Calculated properties

| compound | space group | case | functional | remark | result |
|---|---|---|---|---|---|
| tetragonal Ga2Se2Te | I4_1md, #109 | Sc dopant on a Ga site, 1 in 12 | r2SCAN meta-GGA | - | a-axis lattice constant 7.373 Å; lattice parameter c 10.89 Å; mean dopant-site bond length (CN = 4) 2.637 Å; relative change in volume per atom 1.603 % |
| monoclinic Bi6O3GeS5 | Cm, #8 | close pair | r2SCAN meta-GGA | - | theoretical energy gap between occupied and unoccupied states 0.181 eV |
| monoclinic Nb2W6Mo3 | C2/m, #12 | - | DFT (PBEsol) | - | N(E) within ~0.4 eV of EF 0.496 states/eV per atom; G_VRH 130.7 GPa; isotropic Young's modulus in the Voigt–Reuss–Hill (VRH) scheme 339.9 GPa; Poisson's ratio from the Hill-averaged bulk and shear moduli 0.300; polycrystalline longitudinal elastic wave velocity vl 5.525 km s⁻¹; polycrystalline transverse sound velocity 2.952 km s⁻¹ |
| hexagonal Nb2WCN2 | P-6m2, #187 | (11-20) surface, 7.3 Å film | HSE06 hybrid DFT | - | electron work function 4.37 eV |
| monoclinic W2AlInO8 | Cm, #8 | - | HSE06 hybrid DFT | - | volumetric mass density 8.131 g/cc; average nearest-neighbour interatomic distance 1.933 Å; a-axis lattice constant 9.313 Å; b 5.930 Å; lattice parameter c 4.723 Å; conventional-cell β 93.25 degrees |
| BaPtTeO6 | P312 | (11-20) surface, 5.3 Å film | optPBE-vdW | doubtful: the cells may differ in a second way, such as a distortion that only some of them made, so their differences needn't come from the stated change | ionisation energy 6.01 eV |
| rhombohedral ScCuOS | R-3m, #166 | (11-20) surface, 3.6 Å film | r²SCAN+rVV10 | - | specific surface energy 0.98 J/m^2 |
| Hf2InN | P63/mmc | Nb substituting for Hf, 1 in 16 | vdW-DF2 | - | N(E) within ~0.4 eV of EF 0.369 states/eV per atom |
| tetragonal Co2ZrSi2 | I4/mmm, #139 | Ag dopant on a Zr site, 1 in 5 | r2SCAN meta-GGA | - | N(E) within ~0.4 eV of EF 0.468 states/eV per atom |
| monoclinic InGaSe3 | C2/m, #12 | 2D form, 1 layer | HSE03 | - | electron effective mass m* 0.27 m₀ |
| monoclinic Ca5In2 | C2/c, #15 | neutral In-site vacancy, 28-atom cell | DFT (PBEsol) | - | N(E) within ~0.4 eV of EF 0.690 states/eV per atom |
| orthorhombic Ti2Rh5Si | Pbam, #55 | neutral Si-on-Rh antisite defect (next to 6 Rh, 2 Si and 4 Ti), 32-atom cell | optB88-vdW | - | N(E) within ~0.4 eV of EF 0.413 states/eV per atom |